With r²SCAN+U, we obtain for Na3MnGaO3F2 in P3m1 a magnetisation with spins free to turn of 0.00 T and a net moment per magnetic atom with spins free to turn of 0.00 μB.
With r²SCAN, we obtain for CdZn2MnS4 in P3m1 a magnetisation with spins free to turn of 0.00 T and a net moment per magnetic atom with spins free to turn of 0.00 μB.
With r²SCAN, we obtain for Mg2VO3 in Imm2 a magnetisation with spins free to turn of 0.03 T and a lead of the lowest order, collinear or not, over parallel spins of 252 meV per magnetic atom.
Calculations on LiMnOF in P3m1 with r²SCAN+U yield a magnetisation with spins free to turn of 0.00 T and a net moment per magnetic atom with spins free to turn of 0.00 μB.
With r²SCAN, we obtain for YMnIn in P-62m a magnetisation with spins free to turn of 0.00 T and a lead of the lowest order, collinear or not, over parallel spins of 160 meV per magnetic atom.